crystal; space group; functional; density [g/cm³]; energy above competing phases [meV/atom]; cohesive energy [eV/atom]; states at Fermi level [per eV per atom]
Mg3TcN4; P2/c; r2SCAN meta-GGA; 4.68; 68; 4.48; 0.18
Zr6RhBi2; P-62m; r2SCAN meta-GGA; 8.73; -48; 5.43; 0.61